Compound, Space group, Case, Theory, Calculated electronic band gap [eV]
(001)-oriented Zr2Ti2N3 surface, C2/m, 5.1 Å thick film, DFT (r2SCAN), 0.00
Cs2K2Na4Te3Se, Pm, -, hybrid DFT (HSE06), 2.63